First-principles data

Calculations on the etch step (*N)2(*NH)SiF + HF(g) + HF(g) → (*N)2SiF2···*NH2 + HF(g) (HF adding across the Si-N back bond (to *NH), with a second HF as the proton's relay) on amorphous Si3N4 with 4.3 F and 4.3 NH per nm² (at the Si that starts bonded to F at 1.59, N at 1.69, N at 1.80 and N at 1.84 Å, 1.16 nm² cell) with rev-vdW-DF2//r2SCAN+rVV10 (remark: not checked against measurements; one patch of a glass that a learned potential made; one site of one small amorphous model; the surface is metastable, as it has a lower form) yield an energy of co-adsorption of both molecules prior to reaction (exothermic negative) of -1.09 eV. With RPBE//r2SCAN+rVV10, we obtain for the etch step (*O)Si(OH)3 + H2O(g) + H2O(g) → *OH + H2O(g) + Si(OH)4(g) (H2O breaking the last Si-O back bond, with a second H2O as the proton's relay; once the site has reacted with 1 H2O) on amorphous SiO2 surface with 4.1 OH nm⁻² (at a site where one Si atom starts bonded to O at 1.61, O at 1.62, O at 1.63, O at 1.64 Å, 1.45 nm² cell) (remark: not checked against measurements; one patch of a glass that a learned potential made; one site of one small amorphous model; the surface is metastable, as it has a lower form) an E_ads of both molecules together before reaction (negative if bound) of -0.38 eV, an energy change of reaction, separated reactants to products after desorption of -0.17 eV, a minimum ΔE_rxn over the sites sampled (separated reactants → separated products) of -0.26 eV, an energy of the adsorbed products relative to the separated reactants, before desorption of -0.22 eV and a desorption energy of the two gaseous products together of 0.05 eV.